{"formula": "PbI₂", "case": "substitutional Tl impurity at the Pb site (Tl_{Pb}) in a sheet, substitution level 1/12", "xc": "PET-OMat-S (machine-learned potential)", "substitution energy [eV]": 0.50}
{"formula": "ordered Mg₀.₂Zn₀.₈O", "sg": "Cm", "case": "substitutional Ga impurity at the Zn site (Ga_{Zn}) (site 3 of 4), substitution level 1/12", "xc": "PBE", "lattice constant a [Å]": 10.87, "lattice constant b [Å]": 3.284, "lattice constant c [Å]": 8.014, "mean distance from the doped site to its 4 nearest neighbours [Å]": 1.907, "change in volume per atom [%]": 0.753}
{"formula": "CuGaOS(112̄0) slab", "sg": "P3m1", "case": "6.9-Å-thick slab", "xc": "revPBE", "theoretical band gap [eV]": 0.00}
{"formula": "Ru₅Pt₃", "sg": "Pmm2", "case": "substitutional Au impurity at the Pt site (Au_{Pt}) (site 3 of 3), 8.33% Au-doped", "xc": "PBE", "lattice constant a [Å]": 2.757, "lattice constant b [Å]": 4.390, "lattice constant c [Å]": 9.613, "mean distance from the doped site to its 12 nearest neighbours [Å]": 2.786, "change in volume per atom [%]": 0.474}